Q: What does ωB97X-D3(BJ) give for gaseous Pd(MeCp)(allyl)⁻ (doublet, rearranged, anion of: (allyl)(methylcyclopentadienyl)palladium)?
A: The Hirshfeld charge on the Pd atom is 0.50 e and the Hirshfeld spin population on the Pd atom is 0.48.

Q: What does ωB97X-D3(BJ) give for gaseous PdCl2(tmeda)⁺ (doublet, cation of: dichloro(tetramethylethylenediamine)palladium)?
A: The Hirshfeld charge on the Pd atom is 0.63 e, the Hirshfeld charge on each Cl atom is -0.12 e, the Hirshfeld charge on the tetramethylethylenediamine ligand is 0.60 e, the Hirshfeld spin population on the Pd atom is 0.00, the Hirshfeld spin population on each Cl atom is 0.49 and the Hirshfeld spin population on the tetramethylethylenediamine ligand is 0.03.